Computed values

1. antimonselite (antimony selenide), Sb-site Er, 4c site, 6-fold coordinated by selenium, average site–Se distance 2.95 Å: DD-RSH-CAM (remark: the carriers may be the host's own; a charge may not be stable; 4f levels left out) (2+/0) charge transition level above the VBM 0.28 eV, (2+/0) charge transition level below the CBM 1.12 eV, (0/2−) charge transition level above the VBM 1.32 eV, (0/2−) charge transition level below the CBM 0.08 eV